{"formula": "ZrNH", "sg": "P4/nmm", "xc": "B1WC", "median of the optical transition energies [eV]": 6.096}
{"formula": "Sr3CaZr4O12", "sg": "Pm", "xc": "MS0", "remark": "doubtful", "harmonic average of the effective mass of holes over crystal directions [m0]": 4.204}
{"formula": "SrInP", "case": "(100)-oriented film, film thickness ~7 Å, plane indexed on the ordered lattice, Ba replacing the outermost Sr atoms", "xc": "DFT-PBEsol", "electron work function [eV]": 3.34}
{"formula": "ZrV2Te6", "sg": "C2/m", "case": "two-dimensional crystal, 1L nanosheet", "xc": "DFT-r2SCAN", "remark": "doubtful: the cells may differ in a second way, such as a distortion that only some of them made, so their differences needn't come from the stated change", "total magnetic moment per atom [μB per atom]": 0.32}
{"formula": "tetragonal silver thiogallate", "case": "(110) surface, d_slab = 12.0 Å", "xc": "DFT (LDA)", "conduction band minimum below the vacuum level [eV]": 4.65}
{"formula": "gadolinium titanate pyrochlore", "case": "Sr-on-Gd substitution, sublattice concentration 1/8", "xc": "DFT-PBEsol", "unit-cell parameter a [Å]": 10.15, "⟨d⟩ from the doped site to its 2 NNs [Å]": 2.312, "per-atom volume change ΔV/V0 [%]": 0.889}
{"formula": "PdBr3", "sg": "C2/m", "case": "two-dimensional crystal, 2 layers thick", "xc": "r2SCAN+D3(BJ)", "remark": "doubtful: the cells may differ in a second way, such as a distortion that only some of them made, so their differences needn't come from the stated change", "density of states within about 0.2 eV of the Fermi energy [states/eV per atom]": 0.806}
{"formula": "Ra2LuMoO6", "sg": "Fm-3m", "xc": "PET-MAD-S 1.6 (machine-learned potential)", "B0 [GPa]": 120}
{"formula": "IrNi4Zn5", "sg": "P4/mmm", "case": "(110) surface, d_slab = 6.2 Å", "xc": "DFT-PBEsol", "electron work function [eV]": 4.94}
{"formula": "La3IrIn3Sn2", "sg": "P-62m", "xc": "HSE03", "density of states within about 0.4 eV of the Fermi energy [states/eV per atom]": 0.294, "arithmetic mean of the Voigt and Reuss shear moduli [GPa]": 47.43, "E_VRH [GPa]": 116.1, "elastic tensor component C11 [GPa]": 118.5, "elastic tensor component C12 [GPa]": 38.59, "elastic tensor component C13 [GPa]": 46.55}
{"formula": "Ti2WRh", "sg": "P4/mmm", "case": "(110) surface, d_slab = 4.4 Å", "xc": "HSE03", "density of states within about 0.2 eV of the Fermi energy [states/eV per atom]": 0.999}
{"formula": "Ba2AuP", "sg": "R3m", "case": "(11-20) surface, d_slab = 4.6 Å", "xc": "DFT (LDA)", "conduction band minimum below the vacuum level [eV]": 2.13}